DFT results

Calculations on the etch step (*O)3Si(OSi(CH3)3) + HCl(g) → (*O)3SiCl + Si(CH3)3(OH)(g) (HCl replacing OSi(CH3)3) on trimethylsilylated amorphous SiO₂ (2.1 OSi(CH3)3 nm⁻², 2.1 OH nm⁻²) (surface Si with pre-reaction bonds to O of 1.59, 1.61, 1.65 and 1.65 Å, of which the 1.59 Å one breaks, lateral cell area 1.45 nm²) with r²SCAN+rVV10 (remark: not checked against measurements; one patch of a glass that a learned potential made; one site of one small amorphous model) yield an adsorption energy before reaction (negative if bound) of -0.40 eV, a reaction energy (from the separated reactants to the separated products) of 0.61 eV, a reaction energy (from the separated reactants to the adsorbed products, before desorption) of 0.13 eV and a desorption energy of the gaseous product of 0.48 eV.
Calculations on the La–Sc complex (LaHf–ScHf) in HfZrO₄ (Pc, #7) (polar orthorhombic phase, Hf and Zr in alternate (001) planes, charge -1, spin 1/2, about C1 symmetry, nucleus: Zr with 7 O at 2.03 to 2.30 Å, 3.96 Å from the atom with the most spin) with HSE (remark: this charge is never the stable one) yield a net f spin on the atom (in its PAW sphere) of 0.001 electrons.
With optB88-vdW//rev-vdW-DF2, we obtain for the reaction MoBr4* → MoBr3* + Br* on Si-terminated Mo3Si(110) precovered with 7.4 Br per nm² (1.35 nm² cell) (remark: the same calculation in rev-vdW-DF2 missed its lab check on clean surfaces' barriers; it binds differently on the clean surface) an energy of the transition state less that on the clean surface, both relative to the gas of 5.17 eV.
With HSE06 (partly with r²SCAN force constants) + T-matrix, we obtain for a Cl dopant on a P site (ClP) in zinc-blende GaP (defect charge of +2) (remark: not checked against measurements; the defect's scattering is probably a little low; a charged defect's resonance can depend on the cell's size) a lowest resonant phonon-scattering frequency (sharp or broad, from the scattering phase shifts) of 2.2 THz.
Calculations on the Y–Zn complex (YAl–ZnAl) in wurtzite AlN (P6₃mc, #186) (most stable configuration of each charge state) with DD-r²SCAN (remark: its two charges lie on unlike sites or axes; not checked against measurements) yield a transition level above valence band (+1/0) of 0.65 eV, a pressure coefficient of the transition level's height above the valence band (+1/0) of -6 meV/GPa and a pressure coefficient of the transition level's depth below the conduction band (+1/0) of 49 meV/GPa.
Calculations on [Fe(C₄H₁₄N₃)(OH)(H₂O)₃]³⁺(aq) (octahedral, sextet, ligand bound by 2 amine N, protonated at amine N; ligand, in any protonation state: diethylenetriamine) with B3LYP-D4/C-PCM with no outer waters yield a highest harmonic wavenumber of 3808 cm-1.
Calculations on the surface step Si₃H₈* → SiH₃SiH₂* + SiH₃* on Si-terminated C54-TiSi₂(111) with a preadsorbed C₆H₆ coverage of 1.7 nm⁻² (1.82 nm² surface supercell) with r²SCAN+rVV10//rev-vdW-DF2 (remark: not checked against measurements; a pose with a barely broken bond is lower; an adsorbed state may be short-lived; it may split as it lands) yield a reaction energy (each species adsorbed separately) of -0.69 eV.
Calculations on an O atom (neighbours Ga at 1.81 Å (which has 4 O), In at 2.11 Å (5 O), In at 2.16 Å (6 O)) in a-In–Ga–Zn–O with cation ratio In:Ga:Zn = 3:2:1 (quenched, defect-free, sample ID 3, 1 eV broadening applied, energy calibrant: measured ZnO peak) with r²SCAN with a full core hole (remark: such values missed their lab check; a learned potential made the glass) yield an onset of the O K-edge absorption (where the cross-section reaches 0.25 Mb) of 531.98 eV, a centroid of the O K-edge absorption (over 528 to 548 eV) of 538.32 eV, a peak energy of the O K-edge absorption (1st of 4 peaks) of 534.0 eV, a peak energy of the O K-edge absorption (2nd of 4 peaks) of 537.5 eV, a peak energy of the O K-edge absorption (3rd of 4 peaks) of 539.4 eV and a peak energy of the O K-edge absorption (4th of 4 peaks) of 543.5 eV.
Calculations on an In atom (bonded to 6 O; 2.78 Å from the defect) at an O vacancy holding two H (charge +2; as one H on metal and a hydroxyl; the missing O was bonded to 4 In; nearest metals In at 2.1 Å, In at 2.3 Å, In at 2.3 Å, In at 2.6 Å and Ga at 3.5 Å) in amorphous In-Ga-Zn oxide (In:Ga:Zn = 3:1:2) with LAK on r²SCAN geometries (remark: such values missed their lab check, which had only other elements; a learned potential made the glass) yield a quadrupole coupling C_Q of ¹¹⁵In of -346 MHz.
Calculations on a surface Ti atom (bonded to 9 Ti, and to C and O of the adsorbate; level with the adsorbate-free surface's top heavy atom; one of 3 alike) beside the adsorbed product of the step CoCp(CO)2 → Co(C5H5)(CO)* + CO* on bare Ti(0001) (coverage 0.84 per nm²) with RPBE ΔSCF on r²SCAN+rVV10 geometries (remark: its lab check passed, but had no case like this; the product may have lower forms) yield a core-level Ti 2p3/2 binding energy (from the Fermi level, calibrated to one measured line) of 453.78 eV and a core-level Ti 2p3/2 binding-energy shift (relative to the substrate's own line) of 0.04 eV.
Calculations on an In atom (bonded to 5 O; 3.80 Å from the defect) at an O vacancy holding two H (charge 0; as two H on metals; the missing O was bonded to 2 Ga and 1 Zn; nearest metals Ga at 1.6 Å, Ga at 2.1 Å, Zn at 2.1 Å, Ga at 3.2 Å and In at 3.5 Å) in amorphous In-Ga-Zn oxide (In:Ga:Zn = 10:1:1) with r²SCAN (remark: such values missed their lab check, which had only other elements; a learned potential made the glass; includes a lasting rearrangement of the glass) yield a quadrupole coupling C_Q of ¹¹⁵In of 276 MHz and a field-gradient asymmetry η of 0.14.
With DD-PBE0, we obtain for H interstitial in amorphous In-Ga-Sn-O (In:Ga:Sn = 1:1:1) (per-site values, averaged) (remark: a learned potential made the glass; not checked against measurements; in r2SCAN it would probably ionise first at some sites) a lowest single-hop barrier (charge -1, H moves among the metals) of 0.70 eV.
With HSE, we obtain for Ni on Sn's site in rutile SnO2 (P42/mnm) (net spin 0 μB at charge 0 and 1 μB at charge -1, in a metastable form at charge -1) (remark: such barriers missed their lab check, and real ones can be far lower) a Marcus capture barrier (electron capture at charge 0) of 0.12 eV, a classical capture barrier from the configuration-coordinate curves (hole capture at charge -1) of 0.07 eV and a Marcus capture barrier (hole capture at charge -1) of 0.05 eV.
With r²SCAN+rVV10, we obtain for a Na dopant on a Mg site (NaMg) in Mg₃CdTe₄ (P4̄3m, #215) (alloy with an ordered atomic arrangement) a unpaired electrons (charge 0) of 1 and a unpaired electrons (charge -1) of 0.0.
With LC-ωPBE-D3(BJ)/SMD//B3LYP-D4, we obtain for the aqueous cleavage of the Si-O bond of Si(OSiH3)2(O⁻)-OSiH3 (a cluster model of SiO2 in an alkali) by water (helped by H3PO4) (3 further explicit waters, etchant at 1 mol/L, associative path) (remark: this method missed its lab check; in ωB97M-V/SMD it lies below a neighboring minimum, so is no barrier from that side) a Gibbs energy of the first transition state relative to the separated reactants (Si-O forms, 25 °C) of -1.2 kJ/mol and a Gibbs energy of the third transition state relative to the separated reactants (H transfer, 25 °C) of -6.9 kJ/mol.
Calculations on the gas-phase ion-pair formation e⁻ + Mg(EtCp)(NH2) → Mg(EtCp)⁺ + NH2⁻ + e⁻ with ωB97M-V//ωB97X-D3(BJ) (remark: not checked against measurements) yield a thermochemical threshold energy at 0 K of 9.29 eV.
Calculations on the reaction Mo(PhEt)2* + O* → Mo(PhEt)* + cyclo[C(CH2CH3)CHCH(O)CHCHCH]* on Mo(111) (PhEt: ethylbenzene) with harmonic transition-state theory on r²SCAN+rVV10//rev-vdW-DF2 (remark: the same calculation in rev-vdW-DF2 missed its lab check on barriers; the barrier may be far too high, as the path may not begin at the reactant's lowest pose; only an estimate, as no saddle converged) yield a log10 of the backward rate constant in s⁻¹ (300 °C, per site at unit coverages) of -11.0.
Calculations on the N–N complex (NO–NO) in A-type La₂O₃ (charge -1, spin 1/2, on the O site with 6 La at a mean 2.73 Å and the O site with 4 La at a mean 2.39 Å, about Cs symmetry, nucleus: N with 6 La at 2.73 to 2.79 Å, 1 O at 3.07 Å and 1 N at 3.12 Å, part of the defect and with the most spin) with HSE (remark: this charge is never the stable one) yield an isotropic ¹⁴N hyperfine coupling a of 13.6 MHz, an axial ¹⁴N hyperfine coupling b (A∥ = a + 2b) of 34.8 MHz, a quadrupole coupling eQVzz/h of ¹⁴N of 6.02 MHz, a field-gradient asymmetry η of 0.05, a net spin on the atom (in its Voronoi cell) of 0.862 electrons and a net s spin on the atom (in its PAW sphere) of 0.016 electrons.
With HISS, we obtain for O interstitial in amorphous In-Ga-Zn-O (In:Ga:Zn = 2:3:1) (site that relaxes to a peroxide ion in charge state 0, with one O bonded to Ga at 1.90 Å and In at 2.16 Å and the second O to Ga at 1.94 Å and Zn at 2.18 Å, EF = E_CBM, μ referenced to ½O₂) (remark: a learned potential made the glass; not checked against measurements, and a related check on crystals missed; one site in one model; includes a lasting rearrangement of the glass) a formation energy (charge -2) of -2.68 eV.
With HSE, we obtain for the F–Sc complex (FO–ScMg) in MgO (Fm3̄m, #225) (most stable configuration of each charge state) (remark: the spin is unsure; not checked against measurements) a transition level above valence band (+1/0) of 6.39 eV, a pressure coefficient of the transition level's height above the valence band (+1/0) of 32 meV/GPa and a pressure coefficient of the transition level's depth below the conduction band (+1/0) of 32 meV/GPa.
With r²SCAN on HSE06 geometries, we obtain for the Be–Cl complex (BeSi–ClC) in 4H-SiC (4H polytype, charge 0, spin 1/2, on the hexagonal site of C and the quasi-cubic site of Si, about C1 symmetry, nucleus: C with 4 Si at 1.86 to 1.90 Å, 4.38 Å from the atom with the most spin) (remark: in a test radical the isotropic part was over 25% off the all-electron value) an isotropic ¹³C hyperfine coupling a of 26.9 MHz and an axial ¹³C hyperfine coupling b (A∥ = a + 2b) of 0.98 MHz.
Calculations on Cr on Ge's site in rutile GeO2 (P42/mnm) (charge -1, spin 3/2, about D2h symmetry, nucleus: Cr with 6 O at 1.94 to 1.97 Å, part of the defect and with the most spin) with HSE (remark: not checked against measurements) yield a quadrupole coupling eQVzz/h of ⁵³Cr of 4.99 MHz and a field-gradient asymmetry η of 0.01.
Calculations on barium-doped HfO₂ in the polar Pca2_1 phase, Ba on 6.25% of cation sites with compensating V_O on 3.12% of O sites (uniform cation-plane-crossing switching path through Pbcm (oxygen crosses), (001) film, ε_biax = 0%, one quasirandom Hf₃₀Ba₂O₆₂ cell) with HSE06 on r²SCAN+rVV10 geometries yield a computed band gap (at the transition state) of 5.11 eV.
Calculations on Pt diffusing by the vacancy mechanism in IrSi (Pnma, #62) (substitutional on the Si site, paired with a Si vacancy, b < a < c setting) with optB86b-vdW on r²SCAN geometries (remark: the same calculation in r2SCAN missed its lab check; an upper bound) yield an activation energy of diffusion at a fixed vacancy concentration of 0.31 eV.
Calculations on a C atom (in C12H9Co2O6; bonded to O and Co; C-O 1.14 Å, C-Co 1.77 Å; one of 3 alike) of reacted dicobalt hexacarbonyl tert-butylacetylene (split into C12H9Co2O6 (on N and Si) and H (on N)) on adsorbate-free β-Si₃N₄(0001) (θ = 0.67 nm⁻²) with r²SCAN+rVV10 (remark: the surface is metastable, as it has a lower form; other products may be lower) yield a height above the adsorbate-free surface's top heavy atom of 3.7 Å.
With ωB97X-D3(BJ), we obtain for the reactant complex of the gas-phase reaction Mo(cyclo[CH2CHCHCHCHCHCH])(CO)2 + Si(OH)(OSiH3)3 → MoH(OSi(OSiH3)3)(cyclo[CH2CHCHCHCHCHCH])(CO)2 (singlet; second reactant: a molecular model of a lone silanol; surface modeled: silica) a H-O distance (bond that the reaction breaks) of 0.96 Å, a H-O Mayer bond order (bond that the reaction breaks) of 0.92, a Mo-H distance (bond that the reaction forms) of 4.74 Å, a Mo-H Mayer bond order (bond that the reaction forms) of 0.00, a Mo-O distance (bond that the reaction forms) of 5.11 Å and a Mo-O Mayer bond order (bond that the reaction forms) of 0.00.
With ωB97M-V/SMD//B3LYP-D4, we obtain for the oxidation of a model Si(100) site by ClO⁻ in water (Si-Si bond of SiH(OH)-Si, edge of a Si10 cage with H caps) (stepwise oxidation mechanism, 3 additional explicit waters, etchant concentration 1 mol/L) (remark: this method missed its lab check; only the oxidant's O transfer was searched, and its Cl transfer may be much faster) a gas-phase electronic part of the Gibbs energy barrier at 25 °C of -113.8 kJ/mol, a continuum solvation part of the Gibbs energy barrier at 25 °C of 76.1 kJ/mol, a zero-point part of the Gibbs energy barrier at 25 °C of 12.1 kJ/mol, a thermal enthalpy part of the Gibbs energy barrier at 25 °C of -3.2 kJ/mol and an entropic (-TΔS) part of the Gibbs energy barrier at 25 °C of 66.0 kJ/mol.
Calculations on the aqueous cleavage of the Si-Si bond of SiH3-SiH3 (a cluster model of silicon) by water (6 further explicit waters, in pure water, associative path) with ωB97M-V/C-PCM//B3LYP-D4 (remark: this method missed its lab check) yield a Gibbs energy barrier at 25 °C (largest rise from the reactants or any minimum reached first) of 128.2 kJ/mol and a log10 of the Eyring rate per bond in s⁻¹ (25 °C, in pure water) of -9.7.
Calculations on Nb on Hf's site next to a vacancy of O in monoclinic HfO2 (P21/c) (charge +2, spin 1/2, on the O site with 3 Hf at a mean 2.08 Å, about C1 symmetry) with r²SCAN on HSE06 geometries yield a net spin on all the Hf atoms of 0.20 electrons, a net spin on all the Nb atoms of 0.50 electrons and a net spin on all the O atoms of 0.30 electrons.
With RPBE on r²SCAN geometries, we obtain for Zn diffusing by the vacancy mechanism in Ru₂Al₃ (I4/mmm, #139) (Al-site substitutional–vacancy pair, vacancy also on the Al site) (remark: not checked against measurements; an upper bound; activation energies built on it missed their lab check) a migration barrier (within the (001) plane) of 0.81 eV, a upper bound on the migration barrier (in all three dimensions) of 2.95 eV and a top of the highest hop in which the guest moves (above the lowest guest-vacancy pair) of 0.38 eV.
Calculations on cobalt atoms randomly occupying copper lattice sites in CuAl₂ (I4/mcm, #140) (Cu-site fraction 9%, overall site fraction 2.9/100, no phonons, direction-averaged) with r²SCAN + Kubo-Greenwood on PBEsol geometries yield a residual resistivity of 8.2 μΩ cm and a residual resistivity per defect concentration of 2.9 μΩ cm per % of sites.
Calculations on the aqueous cleavage of the Si-O bond of Si(OH)F2-OH by HF2⁻ with NH4⁺ (3 extra explicit H2O, [preassociated etchant] = 1 M, associative mechanism) with PBE0-D3(BJ)/SMD//B3LYP-D4 (remark: this method missed its lab check) yield a Gibbs energy of the reactant complex relative to the separated reactants (25 °C) of 3.8 kJ/mol, a Gibbs energy of the first transition state relative to the separated reactants (Si-F forms and H transfer, 25 °C) of 31.7 kJ/mol, a Gibbs energy of the first intermediate relative to the separated reactants (adduct, 25 °C) of -7.4 kJ/mol, a Gibbs energy of the second intermediate relative to the separated reactants (adduct, 25 °C) of 6.9 kJ/mol, a Gibbs energy of the third transition state relative to the separated reactants (Si-O breaks, 25 °C) of 29.6 kJ/mol and a Gibbs energy of the product complex relative to the separated reactants (25 °C) of -17.2 kJ/mol.